Calculated properties

Within r²SCAN on r²SCAN+rVV10 geometries, a surface Ru atom (bonded to O and 9 Ru, and to S of the adsorbate; 1.1 Å below the adsorbate-free surface's top heavy atom; one of 2 alike) beside intact adsorbed SF4 on O(2×2)/Ru(0001) surface with hcp-site O at 1/4 ML coverage (0.99 nm⁻² coverage) (remark: at best metastable, as a reacted form is lower; a bond of the surface opens) is found to have a Q_Bader of Ru (ground state) of 0.27 e and a Bader charge of Ru with the core hole (hole charge included) of -0.06 e.